Computed values

amorphous InGaZnO4 surface with 6.9 OH groups per nm², band of the symmetric Si-O stretch of O bonded to C and Si (mixed with the O-C stretch of CH2 bonded to C and O; Ga-O stretch of O bonded to Ga and Si; one mode per cell) at the reacting site after the step O-H* + Si(OEt)4 → O-Si(OEt)3* + EtOH, simulation cell of 1.2 nm² by DFT (PBEsol) (remark: one small patch, and a learned potential made the glass; the product may have lower forms) -> mean length of the stretching bonds 1.647 Å
tetragonal Al3Ru2 in No. 139, vacancy-assisted Ta migration, begun from Ta on an Ru site and an Ru vacancy, lowest pair configuration with Ta relocated to an Al site by PBEsol on r2SCAN geometries (remark: not checked against measurements; the host rearranges differently round the pair and the lone vacancy) -> solute-vacancy binding energy (positive if they attract) 0.26 eV
(11-20)-oriented AlN surface, otherwise free of adsorbates, reaction Cl* + H* → HCl(g) (recombinative desorption) at two bonded surface atoms (Al-Cl and N-H), simulation cell of area 1.07 nm² by rev-vdW-DF2//r2SCAN+rVV10 (remark: not checked against measurements) -> reaction energy (to the separated products) 2.46 eV
ZnO(10-10) (wurtzite, clean surface), surface Zn atom (bonded to 3 O, and to O of the adsorbate; level with the adsorbate-free surface's top heavy atom; Zn-O 1.93 to 2.07 Å, Zn-adsorbate O 1.94 Å) beside reacted HCOOH (split into CHO2 (on Zn) and H (on O)), surface coverage 0.75 nm⁻² by HSE06 ΔSCF on r2SCAN+rVV10 geometries (remark: other products may be lower) -> core-level Zn 2p3/2 binding-energy shift (relative to the substrate's own line) 0.67 eV
cubic tungsten (W) in No. 229, vacancy-assisted Cd migration, substituting for W, as a complex with a vacant W site by optB86b-vdW on r2SCAN geometries (remark: not checked against measurements) -> migration barrier (in all three dimensions) 1.91 eV, top of the highest hop in which the guest moves (above the lowest guest-vacancy pair) 0.44 eV, solute-vacancy binding energy (positive if they attract) 0.62 eV
rock salt AlN with Si on 2.08% of the cation sites and C on 2.08% of the anion sites, stress-free, one quasi-random Al47SiCN47 cell by r2SCAN+rVV10 -> volume per cation site 16.43 Å³
alpha-alumina, Os substitutional on Al, charge +1, spin 1, about C1 symmetry, nucleus: Al with 6 O at 1.85 to 1.97 Å, 3.3 Å from the atom with the most spin by HSE06 hybrid DFT (remark: not fully relaxed; the isotropic part lacks core polarization) -> principal ²⁷Al hyperfine value (smallest in size) 6.67 MHz, principal ²⁷Al hyperfine value (middle in size) 6.83 MHz, principal ²⁷Al hyperfine value (largest in size) 10.0 MHz
La–Gd co-doped polar o-phase Hf0.5Zr0.5O2 (Pca2_1) with La on 6.25% and Gd on 6.25% of cation sites, compensated by vacancies on 3.12% of O sites, no applied stress, one SQS realization with cell contents Hf14Zr14La2Gd2O62 by HSE06 hybrid DFT -> mean static permittivity (at fixed strain) 24.4, static permittivity along the long axis a (at fixed strain) 21.0, static permittivity along b (at fixed strain) 24.9, static permittivity along the polar axis c (at fixed strain) 27.3
a-In–Ga–Zn–O with cation ratio In:Ga:Zn = 1:1:2, O atom (bonded to 1 In, 1 Ga and 1 Zn; 3.67 Å from the defect) at interstitial H (charge -1; as a hydroxyl; nearest metals Zn at 2.5 Å, Zn at 2.6 Å, Ga at 2.7 Å, In at 2.9 Å and Zn at 3.0 Å) by LAK on r2SCAN geometries (remark: such values missed their lab check; a learned potential made the glass; metals trap two of the electrons, and in HSE06 such forms are almost never as stable as charge +1; includes a lasting rearrangement of the glass) -> quadrupole coupling C_Q of ¹⁷O 2.80 MHz
single V atom on S-deficient freestanding monolayer GaS, one S atom removed from the top surface, transition-state structure for through-plane migration across the sheet by r2SCAN+rVV10 -> height above the sheet's mid-plane -1.67 Å, Bader charge of V 1.06 e, Hirshfeld moment of V 2.42 μB, net spin moment 3 μB, shortest V-S distance 2.29 Å, shortest V-Ga distance 2.39 Å
thermal ALD of NiSi2 on Si-terminated NiSi2(111) from Ni(EtCp)2, then SiH4, doses: 10 Pa for 2 s then 100 Pa for 10 s, with 5 s purges by a mean-field microkinetic model on RPBE//rev-vdW-DF2 (worse than guessing on published processes) (remark: this model missed its lab check; growth from the precursor alone may be false; the model has no sink for the precursor's carbon, so any that stays limits growth; saturation is unsure, as dense layers rebuild the surface; no growth of NiSi2; that may be false, as this functional puts deposition too far uphill) -> net Ni growth per cycle (400 °C) 0.00 atoms/nm², net Si growth per cycle (400 °C) 0.00 atoms/nm²
amorphous Si3N4 with surface NH2 (4.3 nm⁻²) and NH (4.3 nm⁻²), band of the antisymmetric Si-N stretch of N bonded to Hf and three Si (the lower in wavenumber of 2 such; one mode per cell) at the reacting site after the step N-H* + HfCl4 → N-HfCl3* + HCl, simulation cell of 1.2 nm² by r2SCAN+rVV10 (remark: one small patch, and a learned potential made the glass; the product may have lower forms) -> mean length of the stretching bonds 1.789 Å, Cartesian force constant between the bond's two atoms (along the bond) 10.8 eV/Å², share of the named motion in the band 74 %
hexagonal titanium disilicide (TiSi2) in No. 180, C40-type, [2-1-10] tensile loading, transverse and shear stresses relaxed by r2SCAN meta-GGA -> transverse strain (perpendicular to the load and to [0001], at 1% tensile strain) -0.1 %, transverse strain (perpendicular to the load and to [0001], at 2.5% tensile strain) -0.3 %, transverse strain (perpendicular to the load and to [0001], at 5% tensile strain) -0.4 %, transverse strain (perpendicular to the load and to [0001], at 7.5% tensile strain) -0.6 %, transverse strain (perpendicular to the load and to [0001], at 10% tensile strain) -0.7 %, transverse strain (perpendicular to the load and to [0001], at 12.5% tensile strain) -0.9 %
hafnon (hafnium silicate), F–vacancy complex (F_O–V_Hf), charge 0, spin 1/2, about C1 symmetry, nucleus: Si with 4 O at 1.60 to 1.69 Å, 1.69 Å from the atom with the most spin by r2SCAN on HSE06 geometries (remark: this charge is never the stable one) -> net spin on the atom (in its Voronoi cell) -0.009 electrons
HfO2 in Pca21, Sr on Hf's site next to a vacancy of O, charge +1, spin 1/2, on the O site with 3 Hf at a mean 2.10 Å, about C1 symmetry, nucleus: Hf with 7 O at 2.09 to 2.24 Å, 3.79 Å from the atom with the most spin by r2SCAN on HSE06 geometries (remark: this charge is never the stable one; the electron may be partly the host's own; the isotropic part lacks core polarization) -> isotropic ¹⁷⁷Hf hyperfine coupling a -12.0 MHz, axial ¹⁷⁷Hf hyperfine coupling b (A∥ = a + 2b) 1.09 MHz
defect complex of Cu_Ga and H near the interface of amorphous SiO2 on amorphous InGaZnO4, d_int = 2.8 Å (in a-InGaZnO4, from interface #1) by HSE06 hybrid DFT (remark: one site in one model; a broken-symmetry spin state) -> net spin moment (charge state +3) 0.00 μB, largest Hirshfeld spin of one atom, on Cu (charge state +3) 0.24 μB
amorphous ternary oxide containing indium and zinc in a mole ratio of 1 to 5, Zn atom (neighbours O at 1.90, 1.99, 2.03 and 2.06 Å; nearest metal Zn at 2.68 Å; 2.35 Å from the defect) at interstitial H (charge +1; as a hydroxyl; nearest metals Zn at 2.3 Å, Zn at 2.4 Å, In at 2.5 Å, In at 2.7 Å and Zn at 2.9 Å) by HSE06 on r2SCAN geometries (remark: such values missed their lab check; a learned potential made the glass) -> quadrupole coupling C_Q of ⁶⁷Zn -26.7 MHz, field-gradient asymmetry η 0.46
zero-bias MIM junction of FE HfO2(001) (Pca2_1) with Mo(110) on both sides, 8 cation planes thick, bcc Mo strained to fit the film, abrupt single-domain model, polarization counted from cubic fluorite, with 1/2 N added for each outermost cation at its top interface, polarized away from the top interface, at the interface that the polarization points toward by r2SCAN+rVV10 (remark: not checked against measurements) -> distance from the film's outermost cations to the electrode's first plane 2.58 Å, buckling of the electrode's first plane 0.39 Å, Bader charge of the nearer half of the electrode -0.27 e/nm², mean Bader charge of the film's outermost O -1.26 e, greatest height of the film's O beyond its outermost cations 0.85 Å
reaction SiHCl3* → SiCl3* + H* on Si-terminated tetragonal MoSi2(112) precovered with 1.8 C6H6 per nm², A = 1.65 nm² by rev-vdW-DF2 (remark: this method missed its lab check on clean surfaces' barriers; only an estimate, as no saddle converged; the clean surface's cell may differ in width) -> energy of the transition state less that on the clean surface, both relative to the gas -0.21 eV
gallium arsenide (GaAs), As–Be complex (As_Ga–Be_Ga), charge +1, atom: As with 4 As at 2.48 to 2.49 Å, part of the defect by r2SCAN ΔSCF (remark: such values missed their lab check; one k-point can split like atoms by about 0.3 eV) -> initial-state part of the As 3d shift (relative to the perfect crystal) 2.39 eV
Si_C near the SiO2/4H-SiC polar-face interfaces (model 3), within the 4H-SiC layer, 3.8 Å from its Si-polar (0001) face adjoining SiO2 at interface 1, site bonded to 4 Si by HSE06 hybrid DFT (remark: one site in one model) -> net spin moment (charge state +1) 1 μB, length of the Si atom's shortest bond, to Si (charge state +1) 2.170 Å, intrinsic atomic orbital (IAO) charge of the Si atom (charge state +1) -0.09 e, largest Hirshfeld spin of one atom, on Si (charge state +1) 0.24 μB
perovskite BaTiO3 with 1 Al for Ti and 1 Nb for Ti in 8 formula units, lowest arrangement found, stress-free, space group Cm by r2SCAN+rVV10 (remark: not checked against measurements) -> effective coordination number of Ti 5.4, largest displacement of Ti from its ideal site 0.17 Å, mean bond length of Nb 1.998 Å, shortest bond of Nb 1.978 Å, effective coordination number of Nb 6, largest displacement of Nb from its ideal site 0.05 Å
Si(100)-(2×1) with 0.5 ML NH2 and 0.5 ML H (one of each on every dimer, NH2 all on one side of the row), band of the wag of NH2 bonded to Si (2 modes per cell) at the reacting site before the step N-H* + Hf(NEtMe)4 → N-Hf(NEtMe)3* + HNEtMe, simulation cell of 1.2 nm² by r2SCAN+rVV10 (remark: not checked against measurements) -> infrared intensity (per cell, field normal to the surface) 100 km/mol
H_i in a-In-Sn-O (In:Sn = 1:1), mean across sites, E_F at CBM, reservoir ½H2 by HISS (remark: a learned potential made the glass; not checked against measurements; some of its traps are shallow in r2SCAN, and may ionise in a larger cell) -> formation energy (charge -1) 0.29 eV
interfacial diffusion of Re at the Mo(110)/TiN(111) coincidence interface with Ti-terminated TiN, periodic interface cell with 14:13 surface cells, 0.8° between the lattices, TiN strain 0.2% × -2.7% by RPBE (remark: the same calculation in r2SCAN missed its lab check; an idealized interface) -> segregation energy from its most stable site in bulk Mo (negative if bound) -0.29 eV
polar orthorhombic (Pca21) HfO2 with La on 3.12% of the cation sites, Y on 3.12% of the cation sites and compensating vacancies on 1.56% of the O sites, stress-free, one quasi-random Hf30LaYO63 cell, uniform polarization reversal with oxygen crossing the cation planes, through Pbcm by r2SCAN+rVV10 (remark: not checked against measurements) -> switching barrier 154.3 meV per formula unit, energy of the reversed state relative to the start, with the dopants left in place -3.6 meV per formula unit, spontaneous polarization (half the charge switched along c) 66.2 μC/cm²
gas-phase dissociative electron attachment e⁻ + Ru(allyl)I(CO) → Ru(allyl)(CO)⁻ + I by CCSD(T)//ωB97X-D3(BJ) (remark: not checked against measurements; some of this molecule's thresholds have a large triples correction; a ground state's spin is unsure) -> thermochemical threshold energy at 0 K 1.75 eV
adsorbate-free Mo(110), band of the wag of CH2 bonded to C and three Mo (mixed with the wag of CH2 bonded to C and two Mo; one mode per cell) at the reacting site after the step Et* → CH2=CH2* + H* (earlier: Et is adsorbed alone), simulation cell of 1.1 nm² by rev-vdW-DF2 (remark: such values missed their lab check in r2SCAN+rVV10; the product may have lower forms) -> harmonic wavenumber 1059 cm-1
the aqueous cleavage of the Si-H bond of Si(SiH3)2(OH)-H (a cluster model of silicon) by water (helped by NH3), 3 further explicit waters, etchant at 1 mol/L, associative path by LC-ωPBE-D3(BJ)/SMD//B3LYP-D4 (remark: this method missed its lab check; rough, as its top isn't a saddle) -> Gibbs energy barrier at 25 °C (largest rise from the reactants or any minimum reached first) 73.2 kJ/mol, log10 of the Eyring rate per bond in s⁻¹ (25 °C, 1 mol/L of etchant) 0.0
amorphous ternary oxide containing indium and gallium in a mole ratio of 1 to 2, O atom (bonded to 3 Ga at 1.84 to 1.96 Å), defect-free quenched configuration #6 by LAK on r2SCAN geometries (remark: such values missed their lab check; a learned potential made the glass) -> quadrupole coupling C_Q of ¹⁷O 5.66 MHz
a-In–Ga–Zn–O with cation ratio In:Ga:Zn = 2:1:3, In atom (neighbours O at 2.03, 2.05, 2.07 and 2.12 Å; nearest metal In at 3.11 Å; 2.44 Å from the defect) at an O vacancy (charge +2; the missing O was bonded to 2 In and 1 Zn; nearest metals Zn at 2.1 Å, In at 2.4 Å, In at 2.8 Å, Zn at 3.1 Å and Zn at 3.1 Å) by LAK on r2SCAN geometries (remark: such values missed their lab check, which had only other elements; a learned potential made the glass; includes a lasting rearrangement of the glass) -> quadrupole coupling C_Q of ¹¹⁵In -281 MHz, field-gradient asymmetry η 0.39
indium arsenide (InAs), Br substitutional on As, N_defect = 1e20 cm^-3, charge state +2, free-carrier scattering omitted by PBEsol (partly with r2SCAN force constants) + T-matrix and Boltzmann transport (remark: the same calculation in r2SCAN missed its lab check on dopants that give free carriers; the host's gap nearly or wholly closes in this functional) -> mean phonon-defect scattering rate from the mass change alone (0.5 THz) 0.00015 ns⁻¹, mean phonon-defect scattering rate from the mass change alone (1 THz) 0.0045 ns⁻¹, mean phonon-defect scattering rate from the mass change alone (1.5 THz) 0.066 ns⁻¹, mean phonon-defect scattering rate from the mass change alone (2 THz) 0.039 ns⁻¹